DFT results

Compound, Symmetry, System, Theory, Remark, Formation enthalpy [eV]
LaIrSbO, P4/nmm, "neutral Ir antisite on the La site, 32-atom cell, from the pure elements", hybrid DFT (HSE06), doubtful: it includes the strain energy of another functional's geometry, 6.64
CsAsH, C2/m, "neutral H vacancy defect, 54-atom cell, from the pure elements", DFT (r2SCAN), -, 0.50
Ca₃ZnO₄, Pmn2₁, "neutral Zn antisite on the Ca site (site 1 of 2), 32-atom cell, from the pure elements", hybrid DFT (HSE06), -, 3.16
Ba₂LaCu₅S₆, C2/m, "neutral Cu vacancy defect (next to 1 Cu and 4 S), 42-atom cell, from the pure elements", DFT-PBEsol, doubtful: a label or description may not fit the structure that was computed, 0.34
VIr₂Co, P4/mmm, "neutral Ir vacancy defect, 32-atom cell, from the pure elements", MACE-MPA-0 (machine-learned potential), -, 2.67
Hf₂Pd, Fd3̄m, "neutral Pd vacancy defect, 24-atom cell, Pd-rich", DFT (r2SCAN), -, 3.08
ordered Hg₀.₃₇₅Zn₀.₆₂₅S, Pm, "neutral Hg vacancy defect (site 3 of 3), 32-atom cell, from the pure elements", MACE-MPA-0 (machine-learned potential), -, 1.73
AuGeP2, I-42d, "neutral Ge-on-P antisite, 32-atom cell, from the pure elements", hybrid DFT (HSE06), doubtful: it includes the strain energy of another functional's geometry, 0.13